Computed values

* short-circuited IrO2(101)/ZnO(0001)/IrO2(101) capacitor with a wurtzite film and O-terminated electrodes, 8 cation planes thick, rutile IrO2 strained to fit the film, abrupt single-domain model, at the interface that the polarization points away from: r²SCAN+rVV10 (remark: not checked against measurements) Zn(film)–Ir(electrode) contacts per unit interface area 5.5 per nm², minimum Zn(film)–Ir(electrode) interatomic distance d_min 3.10 Å, interatomic distance averaged over Zn(film)···Ir(electrode) contacts 3.11 Å